Calculated properties

LAK on r2SCAN geometries predicts that a Zn atom (bonded to 4 O; 2.63 Å from the defect) at an O vacancy holding one H (charge +1; as H on metal; the missing O was bonded to 1 In, 1 Ga and 2 Zn; nearest metals Ga at 1.9 Å, Zn at 2.0 Å, In at 2.1 Å, Zn at 2.6 Å and Ga at 3.5 Å) in a-InGaZnO₄ model prepared by cooling at 270 K/ps (remark: such values missed their lab check; a learned potential made the glass) has a ⁶⁷Zn quadrupolar coupling constant C_Q of 29.6 MHz.